We ran DFT-r2SCAN on Bᵢ in Sr₈Al₇ (No. 198) and found that its binding energy E_b of one inserted B atom is -0.56 eV, its ΔV_rel(B_i) is 9.1 Å3 and its change in total magnetic moment of the cell on adding one B atom is -2.29 Bohr magnetons. When interstitial B in Ti4MoC4 (I4/m) is calculated with DFT-r2SCAN, the binding energy E_b of one inserted B atom is 1.41 eV, the ΔV_rel(B_i) is 3.9 Å3 and the change in total magnetic moment of the cell on adding one B atom is 0.00 Bohr magnetons. When Bᵢ in Hf₄N₅ (No. 87) is calculated with DFT-r2SCAN, the binding energy E_b of one inserted B atom is -1.60 eV, the ΔV_rel(B_i) is -1.9 Å3 and the change in total magnetic moment of the cell on adding one B atom is 0.00 Bohr magnetons. When Bᵢ in tetragonal WSi₂ is calculated with DFT-r2SCAN, the binding energy E_b of one inserted B atom is -3.05 eV, the ΔV_rel(B_i) is 7.7 Å3 and the change in total magnetic moment of the cell on adding one B atom is 0.00 Bohr magnetons. We ran DFT-r2SCAN on Bᵢ in TiV₂C₂ (No. 71) and found that its binding energy E_b of one inserted B atom is 0.35 eV, its ΔV_rel(B_i) is 1.6 Å3 and its change in total magnetic moment of the cell on adding one B atom is 0.00 Bohr magnetons. When Bᵢ in Mn₃C₂ (No. 167) is calculated with DFT-r2SCAN, the binding energy E_b of one inserted B atom is -0.65 eV, the ΔV_rel(B_i) is 2.4 Å3 and the change in total magnetic moment of the cell on adding one B atom is -2.02 Bohr magnetons. We ran DFT-r2SCAN on Bᵢ in SrLaGa₄ (No. 191) and found that its binding energy E_b of one inserted B atom is -1.78 eV, its ΔV_rel(B_i) is 4.7 Å3 and its change in total magnetic moment of the cell on adding one B atom is 0.00 Bohr magnetons. When Bᵢ in BiIn₃Te₂ (No. 139) is calculated with r2SCAN+rVV10, the binding energy E_b of one inserted B atom is -2.56 eV, the ΔV_rel(B_i) is 19.3 Å3 and the change in total magnetic moment of the cell on adding one B atom is 0.00 Bohr magnetons. When interstitial B in Sr2Pt7Ga12 (P-6) is calculated with DFT-r2SCAN, the binding energy E_b of one inserted B atom is -1.35 eV, the ΔV_rel(B_i) is 12.3 Å3 and the change in total magnetic moment of the cell on adding one B atom is 0.00 Bohr magnetons. We ran DFT-r2SCAN on interstitial B in Fe5AlSi4 (P4/mmm) and found that its binding energy E_b of one inserted B atom is -2.64 eV, its ΔV_rel(B_i) is 10.6 Å3 and its change in total magnetic moment of the cell on adding one B atom is 0.00 Bohr magnetons. We ran DFT-r2SCAN on Bᵢ in Ta₂Nb₃ (No. 69) and found that its binding energy E_b of one inserted B atom is 0.14 eV, its ΔV_rel(B_i) is 10.8 Å3 and its change in total magnetic moment of the cell on adding one B atom is 0.00 Bohr magnetons. We ran DFT-r2SCAN on interstitial B in HfZr2N (Cmc21) and found that its binding energy E_b of one inserted B atom is 0.84 eV, its ΔV_rel(B_i) is 7.3 Å3 and its change in total magnetic moment of the cell on adding one B atom is 0.00 Bohr magnetons. When Bᵢ in Ni₁₃Pd₂ (No. 2) is calculated with DFT-r2SCAN, the binding energy E_b of one inserted B atom is 0.67 eV, the ΔV_rel(B_i) is 4.8 Å3 and the change in total magnetic moment of the cell on adding one B atom is -1.98 Bohr magnetons. We ran r2SCAN+U on Bᵢ in La₉Ni₅O₁₉ (No. 42) (remark: may include the filling of a band) and found that its binding energy E_b of one inserted B atom is 4.41 eV. When Bᵢ in Co₅Ga (No. 12) is calculated with DFT-r2SCAN, the binding energy E_b of one inserted B atom is -0.68 eV, the ΔV_rel(B_i) is 4.4 Å3 and the change in total magnetic moment of the cell on adding one B atom is -2.26 Bohr magnetons. When Bᵢ in Nb₃Ge₂ (No. 127) is calculated with DFT-r2SCAN, the binding energy E_b of one inserted B atom is -0.42 eV, the ΔV_rel(B_i) is 6.3 Å3 and the change in total magnetic moment of the cell on adding one B atom is 0.00 Bohr magnetons. We ran DFT-PBEsol on interstitial B in NiPdSi2 (P21/m) and found that its binding energy E_b of one inserted B atom is -1.40 eV, its ΔV_rel(B_i) is 7.3 Å3 and its change in total magnetic moment of the cell on adding one B atom is 0.00 Bohr magnetons. We ran DFT-r2SCAN on Bᵢ in Mo₃Si₄ (No. 139) and found that its binding energy E_b of one inserted B atom is -1.22 eV, its ΔV_rel(B_i) is 7.5 Å3 and its change in total magnetic moment of the cell on adding one B atom is 0.00 Bohr magnetons. When Bᵢ in HfZr₃N (No. 31) is calculated with DFT-r2SCAN, the binding energy E_b of one inserted B atom is 0.75 eV, the ΔV_rel(B_i) is 8.3 Å3 and the change in total magnetic moment of the cell on adding one B atom is 0.00 Bohr magnetons. We ran DFT-r2SCAN on Bᵢ in orthorhombic SrNbO₃ (remark: with one O atom pushed out of its site) and found that its binding energy E_b of one inserted B atom is -3.10 eV and its ΔV_rel(B_i) is 10.2 Å3. We ran DFT-r2SCAN on Bᵢ in HfTi₄N₄ (No. 87) and found that its binding energy E_b of one inserted B atom is 0.92 eV, its ΔV_rel(B_i) is 3.9 Å3 and its change in total magnetic moment of the cell on adding one B atom is 0.00 Bohr magnetons. When interstitial B in In7AlP8 (F-43m) is calculated with r2SCAN+rVV10 (remark: may include the filling of a band), the binding energy E_b of one inserted B atom is -3.84 eV. When interstitial B in CoAl3 (C2/m) is calculated with DFT-r2SCAN (remark: with the framework broken), the binding energy E_b of one inserted B atom is -0.99 eV. When Bᵢ in Ni₂₅Si₉ (No. 147) is calculated with DFT-r2SCAN, the binding energy E_b of one inserted B atom is -0.15 eV, the ΔV_rel(B_i) is 4.8 Å3 and the change in total magnetic moment of the cell on adding one B atom is 0.00 Bohr magnetons. When interstitial B in hcp Fe (P63/mmc) is calculated with DFT-r2SCAN, the binding energy E_b of one inserted B atom is 0.91 eV, the ΔV_rel(B_i) is 6.1 Å3 and the change in total magnetic moment of the cell on adding one B atom is -1.66 Bohr magnetons. We ran DFT-r2SCAN on interstitial B in Pt2CuZn (P4/mmm) and found that its binding energy E_b of one inserted B atom is 0.37 eV, its ΔV_rel(B_i) is 10.5 Å3 and its change in total magnetic moment of the cell on adding one B atom is 0.00 Bohr magnetons. When Bᵢ in Zr₃Ta₂C₅ (No. 166) is calculated with DFT-r2SCAN, the binding energy E_b of one inserted B atom is -2.62 eV, the ΔV_rel(B_i) is 8.3 Å3 and the change in total magnetic moment of the cell on adding one B atom is 0.00 Bohr magnetons. We ran DFT-r2SCAN on Bᵢ in V₅Si₃ (No. 140) and found that its binding energy E_b of one inserted B atom is -0.57 eV, its ΔV_rel(B_i) is 7.1 Å3 and its change in total magnetic moment of the cell on adding one B atom is 0.00 Bohr magnetons. When Bᵢ in Ag₂CuSbTe₄ (No. 121) is calculated with r2SCAN+rVV10 (remark: with the framework broken), the binding energy E_b of one inserted B atom is -1.59 eV. When Bᵢ in Ti₅TaC₅ (No. 12) is calculated with DFT-r2SCAN, the binding energy E_b of one inserted B atom is 0.96 eV, the ΔV_rel(B_i) is 2.9 Å3 and the change in total magnetic moment of the cell on adding one B atom is 0.00 Bohr magnetons. When Bᵢ in Zr₃O (No. 167) is calculated with DFT-r2SCAN, the binding energy E_b of one inserted B atom is 0.45 eV, the ΔV_rel(B_i) is 7.3 Å3 and the change in total magnetic moment of the cell on adding one B atom is 0.00 Bohr magnetons. We ran DFT-r2SCAN on interstitial B in Ti5VC6 (C2/m) and found that its binding energy E_b of one inserted B atom is -1.53 eV, its ΔV_rel(B_i) is 8.1 Å3 and its change in total magnetic moment of the cell on adding one B atom is 0.00 Bohr magnetons.